First-principles data

Hg$_{2}$Au$_{2}$RbCs [P$\bar{3}$m1]; r²SCAN; calculated E$_{g}$^SOC: 0.00 eV
Y3Mg2RhIr2Sn [Amm2]; r²SCAN; Y-4d N(E$_{F}$) per eV per Y atom: 0.68; Rh-4d N(E$_{F}$) per eV per Rh atom: 0.50; Ir-5d N(E$_{F}$) per eV per Ir atom: 0.38; Sn-5s N(E$_{F}$) per eV per Sn atom: 0.044; Sn-5p N(E$_{F}$) per eV per Sn atom: 0.67
Ga3PTe3 [Cm]; r2SCAN+rVV10; V/N: 27 Å3/atom
HgSrCl$_{6}$ [P$\bar{1}$]; r2SCAN+rVV10; effective electron mass at 11° to the c direction: 5.5 m0; electron effective mass m$_{e}$* at 8° to [110]: 7.7 m0; electron effective mass m$_{e}$* at 25° to [1$\bar{1}$0]: 30 m0
SrBaH$_{2}$F$_{6}$ [C2/c]; r²SCAN; m$_{e}$*: 0.52 m0
LaAuSbS [R-3m]; r2SCAN+rVV10; abs. cross section per particle volume (small sphere in water, 400–700 nm): 12 μm²/μm³; abs. cross section per particle volume (small sphere in water, 700–1350 nm): 7.3 μm²/μm³
RbGaSi3O8 [P-1]; r²SCAN; m$_{e}$*: 0.50 m0
NbCu$_{2}$KSe$_{4}$ [Ama2]; r2SCAN+rVV10; C$_{11}$: 47.5 GPa; C$_{12}$: 14.7 GPa; C$_{13}$: 12.7 GPa; C$_{22}$: 39.7 GPa; C$_{23}$: 15.8 GPa; C$_{33}$: 79.7 GPa